compound, space group, system, method, remark, result
LiMg₂AlSe₄, "I4̄, No. 82", -, HSE06 hybrid DFT, doubtful, directional harmonic mean hole mass ⟨1/m_h*⟩⁻¹ 0.633 m0
RbKLiP, "P6₃mc, No. 186", -, rVV10, doubtful: it relaxed to a cell whose proportions differ from the given one's by over 8%, directional harmonic mean hole mass ⟨1/m_h*⟩⁻¹ 1.006 m0
calcite-type magnesium carbonate, -, (0001) in-plane biaxial strain of -0.75%, WC, -, directional harmonic mean hole mass ⟨1/m_h*⟩⁻¹ 2.894 m0; energy relative to the unstrained structure 0.926 meV atom⁻¹; direction-averaged in-plane stress σ_ip (positive for tension) -2.123 GPa
Sr₂BN₂Cl, "R3̄m, No. 166", -, GGA-PBEsol, doubtful, directional harmonic mean hole mass ⟨1/m_h*⟩⁻¹ 3.304 m0
RbCdYBrCl5, P1, -, GGA-PBEsol, doubtful, directional harmonic mean hole mass ⟨1/m_h*⟩⁻¹ 5.753 m0
TiOsIrAl, "F4̄3m, No. 216", -, r2SCAN meta-GGA, -, directional harmonic mean hole mass ⟨1/m_h*⟩⁻¹ 0.219 m0
Li₂BaSiS₄, "I4̄2m, No. 121", -, TASK, -, directional harmonic mean hole mass ⟨1/m_h*⟩⁻¹ 0.991 m0
Rb₄OSe, "P4/mmm, No. 123", -, GGA-PBEsol, doubtful, directional harmonic mean hole mass ⟨1/m_h*⟩⁻¹ 3.391 m0
CsLiGa₂S₄, "I4̄, No. 82", -, GAM, doubtful, directional harmonic mean hole mass ⟨1/m_h*⟩⁻¹ 1.929 m0
AlBAs2, P-4m2, on the lattice of AlBP2, DFT-LDA, -, directional harmonic mean hole mass ⟨1/m_h*⟩⁻¹ 0.252 m0
Sc₂In₃Ga₃N₈, "P3m1, No. 156", -, DFT-LDA, -, directional harmonic mean hole mass ⟨1/m_h*⟩⁻¹ 0.398 m0
Cs₃RbNa₄Se₂Te₂, "I4mm, No. 107", -, GGA-PBEsol, -, directional harmonic mean hole mass ⟨1/m_h*⟩⁻¹ 0.958 m0; Hill shear modulus 9.10 GPa; aggregate Young's modulus Y (VRH) 23.36 GPa; maximum zone-centre vibrational frequency of the computational cell 198.6 cm⁻¹; ΔH_mix relative to Rb₂Na₂SeTe (P4mm) and Cs₂Na₂SeTe (P4mm) 0.395 meV atom⁻¹; VRH Poisson's ratio 0.284
CuCdAlS₃, "Cm, No. 8", -, TASK, doubtful, directional harmonic mean hole mass ⟨1/m_h*⟩⁻¹ 1.106 m0
MgCdPb₄S₂Se₄, "Cm, No. 8", -, GGA-PBEsol, -, directional harmonic mean hole mass ⟨1/m_h*⟩⁻¹ 0.221 m0; Hill shear modulus 20.64 GPa; aggregate Young's modulus Y (VRH) 53.06 GPa; maximum zone-centre vibrational frequency of the computational cell 278.3 cm⁻¹; ΔH_mix relative to MgPb₂SSe₂ (Cmc21) and CdPb₂SSe₂ (Cmc21) 0.259 meV atom⁻¹; VRH Poisson's ratio 0.285
La₄S₂TeSeH₄, "C2/m, No. 12", -, HSE12, -, directional harmonic mean hole mass ⟨1/m_h*⟩⁻¹ 0.635 m0; Hill shear modulus 53.33 GPa; aggregate Young's modulus Y (VRH) 129.8 GPa; maximum zone-centre vibrational frequency of the computational cell 1096 cm⁻¹; ΔH_mix relative to La₂SSeH₂ (P3̄m1) and La₂STeH₂ (P3̄m1) 11.36 meV atom⁻¹; VRH Poisson's ratio 0.217
Cd₆Te₅Se, "P31m, No. 157", -, GLLB-SC, -, directional harmonic mean hole mass ⟨1/m_h*⟩⁻¹ 0.237 m0